Q: What does HSE06 hybrid DFT give for RuI3 [No. 148] (remark: doubtful: it includes the strain energy of another functional's geometry)?
A: The formation enthalpy is -0.3 eV per atom.
In experiments on RuI3 (phase not stated), the formation enthalpy is -65.7 kJ/mol (298 K).

Task: estimate the rVV10 result for CH6F6N3As [No. 166] (under an applied pressure of 4.5 GPa).
Answer: cell volume per atom 8 Å³ per atom